Computed values

According to r2SCAN, substitutional tin (Sn_In) with additional hydrogen near the a-Al2O3/a-In3GaZn2O8 heterointerface (2.4 Å into the amorphous In3GaZn2O8 from interface 1) (remark: one site in one model; not checked against measurements) has a binding energy (positive if bound) relative to a free H atom (Fermi level at the VBM of amorphous In3GaZn2O8) of 4.42 eV, a binding energy (positive if bound) relative to a free H atom (Fermi level at mid-gap of amorphous In3GaZn2O8) of 3.83 eV and a binding energy (positive if bound) relative to a free H atom (Fermi level at the CBM of amorphous In3GaZn2O8) of 3.24 eV.